Simulation summary

r2SCAN+rVV10 predicts that Cu<sub>2</sub>MgTe<sub>2</sub> in P-3m1 has a mass density of 6.28 g cm⁻³, an energy relative to the most stable decomposition products of 103 meV/atom and a crystal binding energy relative to isolated atoms of 3.37 eV per atom.
DFT (r2SCAN) predicts that Hf4IrPt3Sn4 in P-43m has a mass density of 12.78 g cm⁻³, an energy relative to the most stable decomposition products of -3 meV/atom, a crystal binding energy relative to isolated atoms of 6.24 eV per atom and a DOS at the Fermi level of 0.50 per eV per atom.
DFT (r2SCAN) predicts that HfN<sub>2</sub>Sc in P4/mmm has a mass density of 9.14 g cm⁻³, an energy relative to the most stable decomposition products of -5 meV/atom, a crystal binding energy relative to isolated atoms of 7.10 eV per atom and a DOS at the Fermi level of 0.21 per eV per atom.
DFT (PBEsol) predicts that Nb3InN in Pm-3m has a mass density of 8.69 g cm⁻³, an energy relative to the most stable decomposition products of 137 meV/atom and a DOS at the Fermi level of 1.32 per eV per atom.
DFT (r2SCAN) gives InPb in P63/mmc a mass density of 9.22 g cm⁻³, a crystal binding energy relative to isolated atoms of 2.59 eV per atom and a DOS at the Fermi level of 0.49 per eV per atom.
DFT (r2SCAN) gives trilithium tantalate in P2/c a mass density of 5.93 g cm⁻³, an energy relative to the most stable decomposition products of -25 meV/atom and a crystal binding energy relative to isolated atoms of 5.72 eV per atom.
r2SCAN+rVV10 predicts that ordered Cs<sub>0.5</sub>Rb<sub>0.5</sub>KPdP<sub>2</sub> in Amm2 has a mass density of 3.89 g cm⁻³, an energy relative to the most stable decomposition products of 2 meV/atom and a crystal binding energy relative to isolated atoms of 3.31 eV per atom.
DFT (r2SCAN) predicts that Mg2PdH4 in C2/c has a mass density of 3.48 g cm⁻³, an energy relative to the most stable decomposition products of 29 meV/atom and a crystal binding energy relative to isolated atoms of 2.70 eV per atom.
r2SCAN+rVV10 gives AgInTe<sub>4</sub>Zn<sub>2</sub> in I-42m a mass density of 5.85 g cm⁻³, an energy relative to the most stable decomposition products of 10 meV/atom and a crystal binding energy relative to isolated atoms of 2.82 eV per atom.
DFT (r2SCAN) gives C<sub>5</sub>Nb<sub>4</sub>V in I4/m a mass density of 7.35 g cm⁻³, an energy relative to the most stable decomposition products of 52 meV/atom, a crystal binding energy relative to isolated atoms of 7.43 eV per atom and a DOS at the Fermi level of 0.38 per eV per atom.
r2SCAN+U gives BaCoNa<sub>2</sub>O<sub>4</sub> in I-42m a mass density of 4.30 g cm⁻³ and an energy relative to the most stable decomposition products of 31 meV/atom.
hybrid DFT (HSE06) predicts that zirconium mononitride in P6<sub>3</sub>/mmc has a mass density of 7.35 g cm⁻³. Measurements on ZrN (Fm-3m) find a density of 7.32 g/cm³ (theoretical density).
r2SCAN+rVV10 predicts that Mg4GeTe5 in R-3m has a mass density of 5.10 g cm⁻³, an energy relative to the most stable decomposition products of 50 meV/atom and a crystal binding energy relative to isolated atoms of 3.17 eV per atom.
r2SCAN+rVV10 predicts that AgAuGa<sub>2</sub>Te<sub>4</sub> in I-4 has a mass density of 6.65 g cm⁻³, an energy relative to the most stable decomposition products of 21 meV/atom and a crystal binding energy relative to isolated atoms of 3.14 eV per atom.
r2SCAN+rVV10 predicts that tetrafluoromethane in I-43m has a mass density of 2.21 g cm⁻³, an energy relative to the most stable decomposition products of 10 meV/atom and a crystal binding energy relative to isolated atoms of 4.28 eV per atom.
r2SCAN+rVV10 predicts that LiZr2RhIrCuSn2 in P3m1 has a mass density of 9.29 g cm⁻³, an energy relative to the most stable decomposition products of 177 meV/atom, a crystal binding energy relative to isolated atoms of 5.33 eV per atom and a DOS at the Fermi level of 0.48 per eV per atom.